Computed values

| Crystal | Theory | Remark | Result |
|---|---|---|---|
| NbB2(0001) [P6/mmm] with a Mn3Ga(112) [I4/mmm] overlayer, coincidence cell 2 | r2SCAN+rVV10 | - | interface separation energy 4.22 J/m2; shortest interatomic distance across the interface 2.60 Å; work function of Mn3Ga minus that of NbB2 -0.00203 eV |
| Cu3Al(001) [Pmmn] with a HfN(100) [Fm-3m] overlayer | r2SCAN+rVV10 | - | interface separation energy 2.26 J/m2; shortest interatomic distance across the interface 2.34 Å; work function of HfN minus that of Cu3Al -2.61 eV |
| BeSe(100) [F-43m] with a C(0001) [P63/mmc] overlayer, coincidence cell 3 | r2SCAN+rVV10 | this method failed a lab check: work of separation | interface separation energy 0.298 J/m2 |
| BaO(100) [Fm-3m] with an AlAs(110) [F-43m] overlayer | r2SCAN+rVV10 | - | interface separation energy 0.960 J/m2; shortest interatomic distance across the interface 1.76 Å; dipole-induced potential shift at the interface 3.30 eV |
| Tl(0001) coating on trigonal boria-type B2O3(01−11) | r2SCAN+rVV10 | this method failed a lab check: a work of adhesion's change between two substrates | work of interfacial separation per unit area 0.280 J/m2; adhesion energy W_ad (capped at twice the metal's surface energy) 0.275 J/m2; Young's contact angle 114 ° |
| TiC(100) [Fm-3m] with an YB2(10-11) [P6/mmm] overlayer | r2SCAN+rVV10 | - | interface separation energy 2.64 J/m2; shortest interatomic distance across the interface 1.66 Å; work function of YB2 minus that of TiC -1.30 eV |
| Y2BiO2(103) [I4/mmm] with a NbC(100) [Fm-3m] overlayer | r2SCAN+rVV10 | - | interface separation energy 1.31 J/m2; shortest interatomic distance across the interface 2.14 Å; work function of NbC minus that of Y2BiO2 -0.0576 eV |
| Pnma PdGe(011) on Pnma Mg2SiO4(100) | r2SCAN+rVV10 | this method failed a lab check: work of separation | interface separation energy 0.812 J/m2 |
| CdF2(110) [Fm-3m] with a BaWO4(001) [I41/a] overlayer | r2SCAN+rVV10 | - | interface separation energy 0.765 J/m2; shortest interatomic distance across the interface 2.18 Å; dipole-induced potential shift at the interface 0.913 eV |
| WC(10-10) [P-6m2] with a LuMg(100) [Pm-3m] overlayer, coincidence cell 2 | r2SCAN+rVV10 | - | interface separation energy 3.95 J/m2; shortest interatomic distance across the interface 2.19 Å; work function of LuMg minus that of WC -2.27 eV |
| Fm-3m ScS(100) on C2/m Sb2AsS2(20-1) | r2SCAN+rVV10 | this method failed a lab check: work of separation | interface separation energy 0.521 J/m2 |
| Li2S(110) [Fm-3m] with an Al(110) [Fm-3m] overlayer, coincidence cell 4 | r2SCAN+rVV10 | this method failed a lab check: work of separation | interface separation energy 0.567 J/m2 |